Calculations on UCs6S6 (space group R-3, No. 148) with r2SCAN+rVV10 yield a hole mass (in the ab plane) of 2.4 m_e and a hole mass (along c) of 3.6 m_e.